DFT results

Formula  Space group  System  Functional  Result
Y11Mg9Cu4  Cmmm  -  r2SCAN  bulk modulus 49 GPa
MgMnB2O5  P-1  -  r²SCAN+U  bulk modulus 124 GPa
Hf3SnO8  P2  -  HSE06  calculated least direct gap 5.65 eV; calculated band gap with spin-orbit coupling 5.52 eV; density 8.90 g/cm³; energy above competing phases 31 meV/atom
Y3ScO6  R-3  -  DD-RSH-CAM with spin-orbit coupling  calculated band gap 7.6 eV
MnSiF6  R-3  neutral silicon vacancy defect  r2SCAN  change of the net moment by a vacancy 0.01 μB
α-MoB  -  (112) facet  r2SCAN  surface energy 2.7 J/m2
Sr2MnCl6  P21/c  -  r²SCAN+U+rVV10  magnetic moment 0.0 μB/atom
Be2AsN3  Cmc21  -  r2SCAN  Fröhlich coupling α of the electrons 0.81; binding of the electrons' large polaron 91.4 meV; mass of the electrons' large polaron 0.673 mₑ; Fröhlich coupling α of the holes 1.29; binding of the holes' large polaron 146.7 meV; mass of the holes' large polaron 1.811 mₑ